When an NbOI2-type monolayer of NbOI2 (at -2% strain along the halogen-bridged axis with the other axis held, relaxed from a polar start) is calculated with r2SCAN (remark: the same calculation in r2SCAN+rVV10 missed its lab check), the metal off-centering along the M–O chain direction is 0.134 angstrom.